the transition state of the gas-phase protolysis SiH2IOCH3 + CH3OH → SiH2(OCH3)2 + HI, singlet path by ωB97X-D3(BJ) -> d(H–I) of the forming bond 2.36 angstrom, Mayer's bond order for the nascent hydrogen-iodine bond 0.15